Simulation summary

gamma′-Pt₃Al
functional: DFT-r2SCAN
weight gain in the first step of aluminum uptake: 2.2 %

lanthanum tin antimonide (La₄SnSb₂) (I4̄2d, No. 122)
functional: DFT-r2SCAN
weight gain in the first step of aluminum uptake: 2.0 %